Calculated properties

## In2Al2NAs3 (#6), uniaxial [100] strain of -2.4%
WC results
electronic density of states near the Fermi level (within about 0.2 eV): 0.083 states/eV per atom
strain energy: 2.052 meV atom⁻¹
axial stress under uniaxial loading (tensile positive): -1.216 GPa

## PbSnBi2 (R3m), at 6 GPa
DFT (r2SCAN) results
electronic density of states near the Fermi level (within about 0.2 eV): 0.481 states/eV per atom

## TiCrMoN3 (P3m1), at 6 GPa
LAK results
electronic density of states near the Fermi level (within about 0.2 eV): 0.378 states/eV per atom
spin polarization near the Fermi level: -29.07 %
maximum spin magnetic moment on a single atom: 2.543 Bohr magnetons

## HoIr2Sn2 (#139)
DFT (PBEsol) results
electronic density of states near the Fermi level (within about 0.2 eV): 1.436 states/eV per atom
spin polarization near the Fermi level: -75.40 %
maximum spin magnetic moment on a single atom: 3.440 Bohr magnetons

## TiHf2NbC4 (C2/m), +1.6% biaxial strain in the (100) plane
r2SCAN+rVV10 results
electronic density of states near the Fermi level (within about 0.2 eV): 0.218 states/eV per atom

## Fe2Pt3Ni3 (P4mm), -1% biaxial strain in the (001) plane
DFT (PBEsol) results
electronic density of states near the Fermi level (within about 0.2 eV): 0.929 states/eV per atom
spin polarization near the Fermi level: -55.04 %
maximum spin magnetic moment on a single atom: 3.011 Bohr magnetons
strain energy: 2.443 meV atom⁻¹
mean in-plane stress (negative in compression): -2.987 GPa

## TaV2MoS6 (#146)
DFT (LDA) results
electronic density of states near the Fermi level (within about 0.2 eV): 0.665 states/eV per atom
maximum spin magnetic moment on a single atom: 0.001 Bohr magnetons

## cubic antiperovskite La3AlN, 1 GPa
DFT (r2SCAN) results
electronic density of states near the Fermi level (within about 0.2 eV): 0.457 states/eV per atom

## Ni2AuSn (#123)
DFT (LDA) results
electronic density of states near the Fermi level (within about 0.2 eV): 0.537 states/eV per atom
mean Fermi speed: 4.113 10⁵ m/s

## WTiSi2 (#26), uniaxial [001] strain of +2%
rSCAN results
electronic density of states near the Fermi level (within about 0.2 eV): 0.691 states/eV per atom

## InH2F (#123)
PBE+D3 results
electronic density of states near the Fermi level (within about 0.2 eV): 0.067 states/eV per atom

## ordered Ta0.5Nb1.5Mo (#164)
DFT (PBEsol) results
electronic density of states near the Fermi level (within about 0.2 eV): 0.849 states/eV per atom

## InCuOTe (#25), 0.5 GPa
RPBE+D3 results
electronic density of states near the Fermi level (within about 0.2 eV): 0.307 states/eV per atom
mean Fermi speed: 4.007 10⁵ m/s

## HfNb3Si4 (Pm)
DFT (LDA) results
electronic density of states near the Fermi level (within about 0.2 eV): 0.500 states/eV per atom

## ThRu2Ga2 (#139)
MS2 results
electronic density of states near the Fermi level (within about 0.2 eV): 0.416 states/eV per atom

## Li2PbNAs (P4/mmm), +1% biaxial strain in the (001) plane
DFT (LDA) results
electronic density of states near the Fermi level (within about 0.2 eV): 0.515 states/eV per atom
strain energy: 1.519 meV atom⁻¹
mean in-plane stress (negative in compression): 1.572 GPa

## PtCo2Al6 (#71), in the unit cell of PtCo2Si6
DFT (PBEsol) results
electronic density of states near the Fermi level (within about 0.2 eV): 0.528 states/eV per atom

## B2 LaHg
AM05 results
electronic density of states near the Fermi level (within about 0.2 eV): 1.303 states/eV per atom
mean Fermi speed: 3.736 10⁵ m/s

## KLaNb2O6 (#123)
SCAN results
electronic density of states near the Fermi level (within about 0.2 eV): 0.286 states/eV per atom

## Y2Ni2O3S3 (#115)
DFT (PBEsol) results
electronic density of states near the Fermi level (within about 0.2 eV): 0.330 states/eV per atom

## TaReS3Te (#156)
PBE+D3(BJ) results
electronic density of states near the Fermi level (within about 0.2 eV): 0.618 states/eV per atom

## TiTaW (#74), uniaxial [001] strain of -2.4%
DFT (PBE) results
electronic density of states near the Fermi level (within about 0.2 eV): 0.924 states/eV per atom

## Li4NbO4 (#87)
DFT (PBEsol) results
electronic density of states near the Fermi level (within about 0.2 eV): 0.030 states/eV per atom

## PtSTe (#160)
PBE+D3(BJ) results
electronic density of states near the Fermi level (within about 0.2 eV): 0.598 states/eV per atom
mean Fermi speed: 3.326 10⁵ m/s

## SrNiOTe (#63)
DFT (PBEsol) results
electronic density of states near the Fermi level (within about 0.2 eV): 0.374 states/eV per atom

## Al2InBi3 (P6/mmm)
DFT (r2SCAN) results
electronic density of states near the Fermi level (within about 0.2 eV): 0.458 states/eV per atom

## tau-MnAl
DFT (PBE) results
electronic density of states near the Fermi level (within about 0.2 eV): 0.542 states/eV per atom
mean Fermi speed: 4.640 10⁵ m/s
spin polarization near the Fermi level: -39.99 %
Hill-averaged shear modulus GH: 82.71 GPa
isotropic Young's modulus in the Voigt–Reuss–Hill (VRH) scheme: 205.3 GPa
C11: 286.1 GPa

## AsGaAl2N4 (#111)
DFT (LDA) results
electronic density of states near the Fermi level (within about 0.2 eV): 0.184 states/eV per atom

## ordered Mg0.5Zn0.5Te (#123)
DFT (r2SCAN) results
electronic density of states near the Fermi level (within about 0.2 eV): 0.270 states/eV per atom
mean Fermi speed: 3.775 10⁵ m/s

## HfZrC2 (R-3m), +2% biaxial strain in the (0001) plane, other dimensions held
DFT (PBEsol) results
electronic density of states near the Fermi level (within about 0.2 eV): 0.150 states/eV per atom
mean Fermi speed: 5.631 10⁵ m/s
strain energy: 17.73 meV atom⁻¹
mean in-plane stress (negative in compression): 10.89 GPa

## Zn3As2 (#224)
LAK results
remark: doubtful: the cell may not be fully relaxed
electronic density of states near the Fermi level (within about 0.2 eV): 0.114 states/eV per atom

## PtCuSn2 (#164)
DFT (PBE) results
electronic density of states near the Fermi level (within about 0.2 eV): 0.365 states/eV per atom
mean Fermi speed: 9.083 10⁵ m/s